First-principles data

- *MoOF4 → *MoOF3 + *F on Mo(110) predosed with aluminum to 14.3 atoms nm⁻², 1.12 nm² of surface per periodic cell: harmonic transition-state theory on RPBE//rev-vdW-DF2 (remark: an adsorbed state may be short-lived; it may split as it lands; may be too fast, as any rise to the separated fragments isn't counted) log₁₀ of the forward rate constant kf (s⁻¹) at 200 °C 11.7, log₁₀ of the forward rate constant kf (s⁻¹) at 300 °C 11.9, log₁₀ of the forward rate constant kf (s⁻¹) at 400 °C 12.0
- layered perovskite Sr4Ti3O10 (Ruddlesden-Popper type) with Ba occupying 4 of the Sr sites in every 2 formula units, lowest-total-energy arrangement found, relaxed lattice and positions, Fmm2: r2SCAN+rVV10 (remark: not checked against measurements) maximum O displacement from the ideal position 0.11 Å
- ZrSiO4 glass, reaction Si-O + NH3 → Si-NH2 + H-O of one molecule with one Si-O bond, for a representative 1.64 Å bond between the Si under attack (bound to 4 O) and the leaving-group O (bound to 1 Si and 2 Zr, at 113° and 132° to the bond): transition-state theory on r2SCAN+rVV10 (remark: not checked against measurements; a learned potential made the glass; other bonds change too; the search is unsure in glasses with a metal; rough, as the saddle's unstable mode wasn't resolved; no tunnelling or back reaction) common logarithm of the rate per bond in s⁻¹ at sorption equilibrium with 1 bar of gas at 400 °C -11.7, common logarithm of the rate per bond in s⁻¹ at sorption equilibrium with 1 bar of gas at 900 °C -4.2
- the reactant complex of the gas-phase protolysis Ni(OH)Cl + H2O → Ni(OH)2 + HCl, triplet: PBE0-D3(BJ)//ωB97X-D3(BJ) (remark: not checked against measurements) enthalpy minus the summed enthalpies of the isolated reactants, all at 298 K -71.5 kJ mol⁻¹
- GaAs(110) with one OH adsorbed at each top-layer Ga site and one H at each top-layer As site, surface O atom (bonded to H and Ga, and to In of the adsorbate; level with the adsorbate-free surface's top heavy atom) beside the adsorbed product of the step O-H* + InMe3 → O-InMe2* + CH4, adsorption density 0.74 nm⁻²: r2SCAN+rVV10 (remark: the surface is metastable, as it has a lower form; the product may have lower forms) r(O-H) 0.96 Å, r(O-Ga) 1.87 Å, surface–adsorbate O–In bond length 2.32 Å
- (101)-oriented alpha-cristobalite SiO2 with 4.9 Q3 Si-OH surface sites per nm², band of the Si-O stretch of OH bonded to Si (mixed with the motion of the slab's own bonds; the lower in wavenumber of 2 such; 2 modes per cell) at the reacting site after the step O-H* + SiMe3(NC4H8) → O-SiMe2(NC4H8)* + CH4, cell covering 1.6 square nanometres: GGA-PBEsol (remark: such values missed their lab check in r2SCAN+rVV10; the product may have lower forms) mean harmonic wavenumber weighted by IR intensity 896 cm^-1
- clean Pt(111) single-crystal surface, ordered monolayer of the phosphonic acid C11H25O4P (R-PO(OH)2 → RPO3H* + ½ H2, R = 11-hydroxyundecyl), surface density 5 molecules per nm², 1 in each cell: optB88-vdW on rev-vdW-DF2 geometries (remark: this kind of calculation missed its lab check; such changes were mostly too negative; noisy by about 0.05 eV; includes a rearrangement of the surface) work function change upon coating -1.90 eV
- clean Ru(0001) + 5.3 Cl/nm², recoil ejection of RuCl from the surface, kick along the outward normal to the group fragment of 1 Ru and 1 Cl as a whole with ligands that it shared with its neighbours, which has 9 Ru-Ru and 2 Cl-Ru bonds to the surface and whose Ru lies 1.96 Å below the highest atom, 0.76 nm² cell at 0 K: r²SCAN (remark: this method missed its lab check on differences between elements' cohesive energies) frozen-atom removal energy (to take neutral fragment of 1 Ru and 1 Cl far away with every atom frozen) 8.47 eV
- wurtzite AlN (P6_3mc), nearest-neighbor Ge_Al–V_Al pair, charge +1, spin 3/2, about Cs symmetry, nucleus: Al with 4 N at 1.87 to 1.88 Å, 1.88 Å from the atom with the most spin, mean of 2 alike: DD-PBE0 on HSE06 geometries (remark: the sign means little, as η is near 1) ²⁷Al quadrupolar coupling constant -2.76 MHz
- a-In–Ga–Zn–O with cation ratio In:Ga:Zn = 2:3:1, O atom (neighbours Ga at 1.89 Å (which has 4 O), Zn at 2.11 Å (5 O), In at 2.19 Å (6 O), In at 2.43 Å (5 O)), undefected host, quenched structure no. 5, broadening width 1 eV, energies corrected to reproduce the experimental peak in ZnO: r2SCAN with a full core hole (remark: such values missed their lab check; a learned potential made the glass) E_onset (O K-edge, σ = 0.25 Mb) 531.54 eV, absorption-weighted mean photon energy ⟨E⟩ at the O K edge from 528 to 548 eV 538.36 eV, position of the 1st of 3 absorption peaks at the O K edge 533.2 eV, E_peak (O K-edge XAS, 2nd of 3 peaks) 537.7 eV, energy of the 3rd of 3 peaks in the O K-edge XAS spectrum 540.4 eV
- a-In–Ga–Zn–O with cation ratio In:Ga:Zn = 5:1:3, O atom (bonded to 2 In and 2 Zn; 3.27 Å from the defect) at an O vacancy (charge +2; the missing O was bonded to 1 In and 3 Zn; nearest metals Zn at 2.2 Å, In at 2.2 Å, Zn at 2.3 Å, Zn at 2.3 Å and In at 2.8 Å): r²SCAN (remark: not checked against measurements; a learned potential made the glass; without the cell's charged background, about 0.2 eV higher per unit of positive charge; with the core hole its sign may differ) initial-state oxygen 1s core-electron binding energy minus its mean value in the film without defects 0.32 eV, initial-state O 1s core-level binding energy shift relative to the same atom in the defect-free structure 0.04 eV
- interstitial O in the Al2O3/Si(001) interface region, 1.9 Å inside the Si at interface 2, the lower (001) face against Al2O3, bonds to 2 Si in the 0 charge state and to 2 Si in the -2 charge state: r²SCAN (remark: one site in one model; shallow levels aren't counted) most stable charge state over the full Si bandgap 0.00 e
- Rh(111) + 4.0 Cl/nm² (adsorbed on the bare surface), reaction 1/2 Cl2(g) → Cl(surface), simulation cell with a 0.75 nm² cross-section parallel to the surface: rev-vdW-DF2//r2SCAN+rVV10 (remark: r2SCAN+rVV10 missed its lab check; r2SCAN+rVV10's magnetism here may be an artefact) coverage-averaged reaction energy, 0 → this coverage -2.14 eV, mean reaction energy between 1.3 nm⁻² and this coverage -2.13 eV
- the aqueous cleavage of the Si-Si bond of Si(SiH3)(OH)2-SiH3 (a cluster model of silicon) by F⁻, 6 further explicit waters, etchant at 1 mol/L, associative path: ωB97M-V/SMD//B3LYP-D4 (remark: this method missed its lab check) reactant complex (RC) electronic energy relative to infinitely separated reactants -61.8 kJ mol⁻¹, electronic energy ΔE of the first TS (formation of the silicon-fluorine bond) with the isolated reactants as zero -36.9 kJ mol⁻¹, ΔE_elec of the first intermediate (adduct) vs. separated reactants -52.6 kJ mol⁻¹, second-transition-state electronic energy ΔE measured from the isolated reactants (Si–Si bond scission) -25.3 kJ mol⁻¹, ΔE_elec of INT2 (bond broken, new group on the center) vs. separated reactants -35.9 kJ mol⁻¹, relative electronic energy of TS3 (H transfer, separated reactants set to zero) -28.2 kJ mol⁻¹
- h-BN (P6_3/mmc), Si_B, at the measured lattice, charge 0, spin 1/2, about C3v symmetry, nucleus: B with 3 N at 1.45 Å, 3.28 Å from the atom with the most spin, mean of 3 alike: PBEsol on HSE06 geometries isotropic component of the boron-11 hyperfine interaction -0.97 MHz, ¹¹B anisotropic hyperfine constant b (A∥ = a + 2b) 1.02 MHz, ¹¹B quadrupolar coupling constant CQ 3.46 MHz, atomic spin population (Voronoi partitioning) 0.015 electrons
- P42/nmc-phase ZrO2 whose cation sites are 12.5% Ga and whose O sites are 3.12% vacant, the vacancies compensating the dopant, Zr28Ga4O62 SQS supercell, one configuration, matched to the polar phase's (111) plane at 0% biaxial strain, own lowest-energy orientation: r2SCAN+rVV10 (remark: the tetragonal cell is distorted, and is tetragonal only on average) Ga effective coordination number 4.3, mean bond distance of Ga to its bonded neighbours 1.898 Å, Zr effective coordination number 6.5, mean bond distance of Zr to its bonded neighbours 2.145 Å, O effective coordination number 3.1, mean bond distance of O to its bonded neighbours 2.108 Å